First-principles data

Task: estimate the r2SCAN with HSE06 band edges + a polaron self-interaction correction result for an In-for-Al substitution (In_Al) in rhombohedral lanthanum aluminate.
Answer: zero-phonon transition energy for electron capture by the q = +1 defect 4.77 eV, structural relaxation energy after a defect of charge +1 captures an electron 0.99 eV, ⟨ħω⟩ (e⁻ capture, initial q = +1) 58 meV, lower limit on the Huang–Rhys factor for electron capture by a center of charge +1 17.0, classical ΔE_b for nonradiative electron capture at charge +1 3.59 eV and emission FWHM at 300 K for electron capture in charge state +1 0.63 eV

Q: What does r2SCAN+rVV10 with HSE06 band edges give for Cu on Mo's site in 2H-MoSe2 (space group P63/mmc) (remark: this method missed its lab check on levels)?
A: The zero-phonon transition energy for electron capture by the q = 0 defect is 0.86 eV, the structural relaxation energy after a defect of charge 0 captures an electron is 0.04 eV and the emission FWHM at 300 K for electron capture in charge state 0 is 0.11 eV.

Task: estimate the HSE06 result for a Ge-for-Ti substitution (Ge_Ti) in tetragonal barium titanate (remark: the perfect host is probably unstable at 0 K).
Answer: zero-phonon transition energy for electron capture by the q = +1 defect 2.84 eV, structural relaxation energy after a defect of charge +1 captures an electron 1.35 eV, ⟨ħω⟩ (e⁻ capture, initial q = +1) 59 meV, lower limit on the Huang–Rhys factor for electron capture by a center of charge +1 23.2, classical ΔE_b for nonradiative electron capture at charge +1 0.41 eV and emission peak energy for radiative electron capture in charge state +1 1.48 eV

Q: What does DD-RSH-CAM give for a Pd-for-Zn substitution (Pd_Zn) in zincblende zinc selenide (space group F-43m)?
A: The zero-phonon transition energy for hole capture by the q = -1 defect is 1.57 eV, the Franck–Condon relaxation energy on hole trapping by the -1 charge state is 0.29 eV, the average vibrational quantum for hole capture by a center of charge -1 is 21 meV, the lower limit on the Huang–Rhys factor for hole capture by a center of charge -1 is 13.8, the classical barrier for nonradiative hole capture in charge state -1 is 1.44 eV and the peak emission energy E_em for hole capture at charge -1 (if radiative) is 1.28 eV.

Task: estimate the r2SCAN with HSE06 band edges result for interstitial Mn in zinc-blende BP (space group F-43m) (remark: a lower state may be missing).
Answer: zero-phonon transition energy for hole capture by the q = -1 defect 1.50 eV, Franck–Condon relaxation energy on hole trapping by the -1 charge state 0.12 eV, average vibrational quantum for hole capture by a center of charge -1 56 meV, lower limit on the Huang–Rhys factor for hole capture by a center of charge -1 2.2, classical barrier for nonradiative hole capture in charge state -1 3.87 eV and luminescence band width at 300 K for capture of a hole by the defect with charge -1 0.22 eV

Task: estimate the r2SCAN with HSE06 band edges result for a Re-for-Ga substitution (Re_Ga) in Ga7AlAs8 (space group F-43m) (alloy with ordered site occupancy, 4a crystallographic site with 4 adjacent arsenic atoms, 2.46 Å away on average).
Answer: zero-phonon transition energy for electron capture by the q = +1 defect 1.16 eV, structural relaxation energy after a defect of charge +1 captures an electron 0.08 eV and emission FWHM at 300 K for electron capture in charge state +1 0.15 eV

Q: What does r2SCAN+rVV10 with HSE06 band edges give for vanadium (V, which isn't a vacancy) on As's site in As2Se3 (space group C2/m) (on the 4i site with 6 Se neighbours at a mean 2.68 Å) (remark: a charge may not be stable; this method missed its lab check on levels)?
A: The zero-phonon transition energy for hole capture by the q = -1 defect is 0.80 eV, the Franck–Condon relaxation energy on hole trapping by the -1 charge state is 0.15 eV and the luminescence band width at 300 K for capture of a hole by the defect with charge -1 is 0.20 eV.

Task: estimate the r2SCAN+rVV10 with HSE06 band edges result for K on Ga's site in GaAlSb2 (space group P-4m2) (an ordered alloy).
Answer: zero-phonon transition energy for electron capture by the q = -1 defect 0.66 eV, structural relaxation energy after a defect of charge -1 captures an electron 0.24 eV, ⟨ħω⟩ (e⁻ capture, initial q = -1) 12 meV, classical ΔE_b for nonradiative electron capture at charge -1 0.18 eV and emission FWHM at 300 K for electron capture in charge state -1 0.27 eV

Q: What does DD-RSH-CAM give for Mn at an interstitial site (Mn_i) in magnesium aluminate spinel (space group Fd-3m) (remark: a lower state may be missing; this method missed its lab check on levels)?
A: The zero-phonon transition energy for electron capture by the q = +3 defect is 6.46 eV, the structural relaxation energy after a defect of charge +3 captures an electron is 2.03 eV, the ⟨ħω⟩ (e⁻ capture, initial q = +3) is 78 meV, the classical ΔE_b for nonradiative electron capture at charge +3 is 2.42 eV, the emission peak energy for radiative electron capture in charge state +3 is 4.43 eV and the emission FWHM at 300 K for electron capture in charge state +3 is 0.98 eV.

Q: What does HSE06 give for a Pd-for-Pb substitution (Pd_Pb) in Pb2ZrTiO6 (PZT 50/50) (space group R3m) (at the 3a Wyckoff position with 9 O nearest neighbours, average distance 2.77 Å) (remark: a lower state may be missing)?
A: The zero-phonon transition energy for hole capture by the q = -1 defect is 2.39 eV, the Franck–Condon relaxation energy on hole trapping by the -1 charge state is 1.40 eV, the average vibrational quantum for hole capture by a center of charge -1 is 52 meV, the classical barrier for nonradiative hole capture in charge state -1 is 0.17 eV, the peak emission energy E_em for hole capture at charge -1 (if radiative) is 0.99 eV and the luminescence band width at 300 K for capture of a hole by the defect with charge -1 is 0.73 eV.

Q: What does DD-RSH-CAM give for a Bi-for-Be substitution (Bi_Be) in wurtzite beryllium oxide (space group P6_3mc)?
A: The zero-phonon transition energy for hole capture by the q = 0 defect is 7.60 eV, the Franck–Condon relaxation energy on hole trapping by the 0 charge state is 1.53 eV, the average vibrational quantum for hole capture by a center of charge 0 is 89 meV, the lower limit on the Huang–Rhys factor for hole capture by a center of charge 0 is 17.2, the classical barrier for nonradiative hole capture in charge state 0 is 6.04 eV and the peak emission energy E_em for hole capture at charge 0 (if radiative) is 6.07 eV.

Task: estimate the r2SCAN with HSE06 band edges result for Ir on Ga's site in Ga3AlP4 (space group P-43m) (an ordered alloy) (remark: a lower state may be missing).
Answer: zero-phonon transition energy for electron capture by the q = +1 defect 1.51 eV, structural relaxation energy after a defect of charge +1 captures an electron 0.24 eV, ⟨ħω⟩ (e⁻ capture, initial q = +1) 28 meV, lower limit on the Huang–Rhys factor for electron capture by a center of charge +1 8.5, classical ΔE_b for nonradiative electron capture at charge +1 1.68 eV and emission FWHM at 300 K for electron capture in charge state +1 0.27 eV

Q: What does DD-RSH-CAM give for a Br-for-O substitution (Br_O) in trigonal yttrium oxyfluoride (remark: the carriers may be the host's own; this method missed its lab check on levels)?
A: The zero-phonon transition energy for hole capture by the q = 0 defect is 6.82 eV, the Franck–Condon relaxation energy on hole trapping by the 0 charge state is 1.24 eV, the average vibrational quantum for hole capture by a center of charge 0 is 60 meV, the lower limit on the Huang–Rhys factor for hole capture by a center of charge 0 is 20.7, the classical barrier for nonradiative hole capture in charge state 0 is 6.28 eV and the peak emission energy E_em for hole capture at charge 0 (if radiative) is 5.58 eV.

Q: What does r2SCAN+rVV10 with HSE06 band edges give for an As-for-Mg substitution (As_Mg) in MgZnSe2 (space group P-4m2) (ordered phase of the alloy)?
A: The zero-phonon transition energy for hole capture by the q = 0 defect is 1.95 eV, the Franck–Condon relaxation energy on hole trapping by the 0 charge state is 0.96 eV, the average vibrational quantum for hole capture by a center of charge 0 is 14 meV, the lower limit on the Huang–Rhys factor for hole capture by a center of charge 0 is 68.7, the classical barrier for nonradiative hole capture in charge state 0 is 0.26 eV and the luminescence band width at 300 K for capture of a hole by the defect with charge 0 is 0.53 eV.

Q: What does r2SCAN with HSE06 band edges give for vanadium (V, which isn't a vacancy) on Ga's site in CuAu-ordered GaAlAs2 (space group P-4m2) (an ordered alloy) (remark: this method missed its lab check on levels)?
A: The zero-phonon transition energy for hole capture by the q = -1 defect is 1.57 eV, the Franck–Condon relaxation energy on hole trapping by the -1 charge state is 0.14 eV, the average vibrational quantum for hole capture by a center of charge -1 is 27 meV, the lower limit on the Huang–Rhys factor for hole capture by a center of charge -1 is 5.1, the classical barrier for nonradiative hole capture in charge state -1 is 3.81 eV and the luminescence band width at 300 K for capture of a hole by the defect with charge -1 is 0.21 eV.

Q: What does DD-RSH-CAM give for a Sn-for-As substitution (Sn_As) in Al4Sb3As (space group P-43m) (ordered phase of the alloy) (remark: this method missed its lab check on levels)?
A: The zero-phonon transition energy for electron capture by the q = 0 defect is 1.13 eV.

Q: What does r2SCAN with HSE06 band edges give for Ni at an interstitial site (Ni_i) in yttrium aluminum garnet (YAG) (remark: a lower state may be missing)?
A: The zero-phonon transition energy for electron capture by the q = +2 defect is 3.14 eV, the structural relaxation energy after a defect of charge +2 captures an electron is 1.79 eV, the ⟨ħω⟩ (e⁻ capture, initial q = +2) is 47 meV, the classical ΔE_b for nonradiative electron capture at charge +2 is 0.25 eV and the emission FWHM at 300 K for electron capture in charge state +2 is 0.81 eV.

Q: What does HSE06 give for a Rh-for-Zr substitution (Rh_Zr) in HfZrO4 (HZO) (space group P-1) (ordered phase of the alloy)?
A: The zero-phonon transition energy for electron capture by the q = 0 defect is 3.66 eV, the structural relaxation energy after a defect of charge 0 captures an electron is 0.88 eV, the ⟨ħω⟩ (e⁻ capture, initial q = 0) is 68 meV, the lower limit on the Huang–Rhys factor for electron capture by a center of charge 0 is 12.8, the classical ΔE_b for nonradiative electron capture at charge 0 is 2.21 eV and the emission peak energy for radiative electron capture in charge state 0 is 2.78 eV.

Q: What does HSE06 give for a Mo-for-Zn substitution (Mo_Zn) in sphalerite (zinc sulfide)?
A: The zero-phonon transition energy for hole capture by the q = 0 defect is 1.97 eV, the Franck–Condon relaxation energy on hole trapping by the 0 charge state is 0.41 eV, the average vibrational quantum for hole capture by a center of charge 0 is 36 meV, the lower limit on the Huang–Rhys factor for hole capture by a center of charge 0 is 11.4, the classical barrier for nonradiative hole capture in charge state 0 is 1.49 eV and the peak emission energy E_em for hole capture at charge 0 (if radiative) is 1.56 eV.

Task: estimate the HSE06 result for a Mn-for-Al substitution (Mn_Al) in ScAl7N8 (space group Cm) (alloy with ordered site occupancy, 2a crystallographic site with 4 adjacent nitrogen atoms, 1.91 Å away on average) (remark: this method missed its lab check on levels).
Answer: zero-phonon transition energy for electron capture by the q = 0 defect 3.25 eV, structural relaxation energy after a defect of charge 0 captures an electron 0.96 eV, ⟨ħω⟩ (e⁻ capture, initial q = 0) 73 meV, lower limit on the Huang–Rhys factor for electron capture by a center of charge 0 13.2, classical ΔE_b for nonradiative electron capture at charge 0 1.37 eV and emission peak energy for radiative electron capture in charge state 0 2.29 eV